DFT results

HSE06 run on Ho2O2Se [No. 139] (remark: 4f levels left out) finished: calculated least direct gap = 3.38 eV, calculated band gap with spin-orbit coupling = 2.91 eV